DFT results

SnCd2GeP4 (space group I-4), (100) plane strained biaxially by +3.6% | DFT (PBEsol) | strain energy: 16.43 meV per atom | mean in-plane stress σ_∥ (positive = tensile): 3.003 GPa